Compound  Space group  Method  Result
spinel CoFe2O4  Fd-3m, cubic  r2SCAN+U  Λ50 (r2SCAN+U phonon BTE, 300 K) 164.3 nm; r2SCAN+U BTE 4ph share of heat-carrying phonon scattering at room temperature 4.7 %
inverse spinel NiFe2O4  Imma, orthorhombic  r2SCAN+U  Λ50 (r2SCAN+U phonon BTE, 300 K) 175.5 nm; r2SCAN+U BTE 4ph share of heat-carrying phonon scattering at room temperature 3.7 %; relative increase in r²SCAN+U κph at room temperature with isotope scattering switched off 0.98 %
Dy3CrO6  R-3, rhombohedral  r2SCAN+U  Λ50 (r2SCAN+U phonon BTE, 300 K) 165.8 nm; r2SCAN+U BTE 4ph share of heat-carrying phonon scattering at room temperature 2.0 %; ratio of polycrystalline (50 nm grains) to single-crystal lattice thermal conductivity at room temperature in r2SCAN+U 32.7 %
Bi2FeGaO6  P1, triclinic  r2SCAN+U  Λ50 (r2SCAN+U phonon BTE, 300 K) 6.0 nm; r2SCAN+U BTE 4ph share of heat-carrying phonon scattering at room temperature 31.7 %